Computed values

We ran r2SCAN on Sc4CoGa (space group C2/c) and found that its number of electrons in occupied 4p states per Ga atom is 2.9 and its barycentre of the filled part of the Ga 4p band referenced to the Fermi energy is -1.86 eV.
We ran r2SCAN on Ru-99 Moessbauer spectrometry of hexagonal MnRu3 (space group #194) and found that its ruthenium isomer shift referenced to metallic ruthenium is 0.02 mm/s, its Ru quadrupole coupling constant is -0.09 mm/s, its V_zz(Ru) is -1.13 ×10²¹ V/m² and its η_Q(Ru) is 0.77.
We ran r2SCAN on Zr5NbMn6 (space group Immm) and found that its shortest Nb–Mn distance is 2.58 Å and its shortest Zr–Mn distance is 2.81 Å.
We ran r2SCAN on hexagonal FePt2 (space group #194) and found that its local magnetic moment on Fe is 3.39 μ_B.
When trigonal LiPdIrF6 (space group #163) is calculated with r2SCAN shifted to the HSE06 gap, the long-wavelength limit of the optical refractive index n_∞ is 2.00, the optical permittivity ε_opt is 3.99, the index of refraction n for 589 nm light is 2.44, the long-wavelength refractive-index anisotropy is 0.039, the birefringence at 589 nm is 0.113 and the E_onset (direct absorption, α = 1/μm) is 2.54 eV.
When cubic La7Al (space group #225) is calculated with r2SCAN, the reflectance at 450 nm is 72 %, the reflectance at 550 nm is 76 %, the reflectance at 633 nm is 73 % and the reflectance at 650 nm is 72 %.
We ran r2SCAN on Zr2IrP (space group P21/m) and found that its V_zz(P) is -1.31 ×10²¹ V/m² and its η_Q(P) is 0.16.
We ran r2SCAN+rVV10 on triclinic Rb8CmO6 (space group #2) and found that its volume per atom is 21.9 Å^3/atom.
We ran r2SCAN on orthorhombic SrLa5Zn6 (space group #65) and found that its avg. Bader charge (Sr) is 1.22 e, its avg. Bader charge (La) is 1.13 e and its avg. Bader charge (Zn) is -1.14 e.
We ran r2SCAN+rVV10 on cubic Cu3WTe4 (space group #215) and found that its volume per atom is 24.7 Å^3/atom.
When orthorhombic Ca2PdSn6 (space group #38) is calculated with r2SCAN, the CIELAB lightness L* is 82, the a* (CIELAB colour) is 0.00, the CIELAB b* is 4 and the CIELAB chroma is 4.
When C6H4BrNO2 (space group P21/c) is calculated with r2SCAN+rVV10, the magnitude of C_Q(Br) is 588 MHz and the maximum bromine nuclear quadrupole resonance (NQR) frequency is 296 MHz.
When orthorhombic Ni2PdPt (space group #47) is calculated with r2SCAN, the number of electrons in occupied 3d states per Ni atom is 8.7, the barycentre of the filled part of the Ni 3d band referenced to the Fermi energy is -2.00 eV, the number of electrons in occupied 4d states per Pd atom is 9.3, the barycentre of the filled part of the Pd 4d band referenced to the Fermi energy is -3.26 eV, the number of electrons in occupied 5d states per Pt atom is 9.0 and the barycentre of the filled part of the Pt 5d band referenced to the Fermi energy is -3.74 eV.
We ran r2SCAN on monoclinic Ir3S4 (space group #12) and found that its 5d-projected local density of states at the Fermi level per eV per iridium atom is 0.20 and its 3p-projected local density of states at the Fermi level per eV per sulfur atom is 0.11.
We ran r2SCAN on monoclinic Ag6Zn2Ga (space group #15) and found that its enthalpy of formation is 0.02 eV/atom.
We ran r2SCAN+rVV10 on cubic RaHfS3 (space group #221) and found that its Pugh's ratio B/G is 1.66, its v_l is 4.77 km s⁻¹, its sound velocity v_T (shear mode) is 2.76 km s⁻¹, its average sound velocity is 3.06 km s⁻¹, its Debye temp. is 311 K and its minimal lattice thermal conductivity (k_min) is 0.67 W/mK.